First-principles data

- tetragonal MnFeCo$_{2}$ (221) (space group P4/mmm, tetragonal): DFT (r2SCAN) surface energy 2.71 J/m2
- monoclinic Y$_{2}$Be$_{2}$SiO$_{7}$ (space group C2/c, monoclinic): an estimate of Ce³⁺'s light (r2SCAN+U ΔSCF and a learned potential's force constants, scaled to measurement) (remark: in a strongly distorted host) estimated energy of Ce³⁺'s 5d-4f emission 3.03 eV
- orthorhombic Bi$_{2}$PtO$_{4}$ (space group Cmce, orthorhombic): r2SCAN+D4 density 9.68 g/cm³, energy above competing phases 281 meV/atom
- WRuPd (space group R-3m): DFT (PBEsol) volume 14.5 Å³/atom